DFT results

DFT-LDA run on W2SeTe3 (space group P-3m1) finished: hole effective mass (harmonic mean over directions) = 0.562 m_e
GGA-PBEsol run on hexagonal CsMgCl₃ (space group No. 194), [0001] axis strained uniaxially by -0.75% finished: hole effective mass (harmonic mean over directions) = 2.260 m_e
GGA-PBE run on GeSnO₃ (space group No. 38) finished: hole effective mass (harmonic mean over directions) = 1.775 m_e
r2SCAN+rVV10 run on InGa₃AlAs₅ (space group No. 160) finished: hole effective mass (harmonic mean over directions) = 0.111 m_e
WC run on Sr₃ZrTi₂O₉ (space group No. 164), [112̄0]–[0001] shear strain: +0.75% finished: hole effective mass (harmonic mean over directions) = 1.159 m_e, E_strained − E_unstrained = 0.264 meV/atom, shear stress = 0.895 GPa
GGA-PBE run on ordered Ge₀.₅Sn₂.₅N₄ (space group No. 82) (remark: doubtful: the gap is so narrow that the bands may be inverted) finished: hole effective mass (harmonic mean over directions) = 1.698 m_e
r2SCAN+rVV10 run on Ca₂BiTaO₆ (space group No. 25) (remark: doubtful) finished: hole effective mass (harmonic mean over directions) = 1.213 m_e
GGA-PBE run on ferruccite (NaBF4) (space group Cmcm) (remark: doubtful) finished: hole effective mass (harmonic mean over directions) = 6.614 m_e
GGA-PBE run on BiSbS₃ (space group No. 5), (100) in-plane biaxial strain of +2.4% finished: hole effective mass (harmonic mean over directions) = 1.139 m_e, E_strained − E_unstrained = 3.209 meV/atom, mean in-plane normal stress in the tension-positive convention = 0.812 GPa
GGA-PBEsol run on CdHgV2O7 (space group C2) finished: hole effective mass (harmonic mean over directions) = 1.692 m_e
rev-vdW-DF2 run on Ge4S2SeTe (space group Pm) finished: hole effective mass (harmonic mean over directions) = 0.656 m_e
rev-vdW-DF2 run on PbMgSe₂ (space group No. 156) finished: hole effective mass (harmonic mean over directions) = 0.821 m_e
GFN1-xTB (tight binding) run on ordered W₀.₂₅Mo₀.₇₅S₂ (space group No. 44) (remark: doubtful) finished: hole effective mass (harmonic mean over directions) = 1.195 m_e
DFT-LDA run on SiSSe (space group No. 156) finished: hole effective mass (harmonic mean over directions) = 0.518 m_e, shear modulus (VRH average) = 32.51 GPa, Young's modulus (Voigt–Reuss–Hill average) = 79.00 GPa, elastic tensor component C11 = 189.6 GPa, elastic tensor component C12 = 42.08 GPa
GGA-PBE run on YLuH6O6 (space group P-6) finished: hole effective mass (harmonic mean over directions) = 1.036 m_e
DFT-LDA run on PbCdSn₂S₄ (space group No. 12) (remark: doubtful: the gap is so narrow that the bands may be inverted) finished: hole effective mass (harmonic mean over directions) = 0.225 m_e
GGA-PBEsol run on LaScTa₂O₈ (space group No. 8) (remark: doubtful) finished: hole effective mass (harmonic mean over directions) = 4.164 m_e
optB88-vdW run on GeBi3SbS7 (space group P3m1) finished: hole effective mass (harmonic mean over directions) = 0.457 m_e
GGA-PBEsol run on ordered GeSe₀.₂₅S₀.₇₅ (space group No. 6) finished: hole effective mass (harmonic mean over directions) = 0.459 m_e
GGA-PBEsol run on B1 SrSe, (001) in-plane biaxial strain of +2% finished: hole effective mass (harmonic mean over directions) = 0.411 m_e, E_strained − E_unstrained = 7.821 meV/atom, mean in-plane normal stress in the tension-positive convention = 2.056 GPa
GGA-PBE run on Zr₃Si₃N₈ (space group No. 146) finished: hole effective mass (harmonic mean over directions) = 1.519 m_e
PBE+D3(BJ) run on TaNb2VO10 (space group Pm), +1.5% uniaxial strain along [100] (remark: doubtful) finished: hole effective mass (harmonic mean over directions) = 2.094 m_e
r²SCAN run on ordered Hf₀.₅Zr₀.₅O₂ (space group No. 115) finished: hole effective mass (harmonic mean over directions) = 1.161 m_e
DFT-LDA run on GeZr₂O₆ (space group No. 5) (remark: doubtful) finished: hole effective mass (harmonic mean over directions) = 3.469 m_e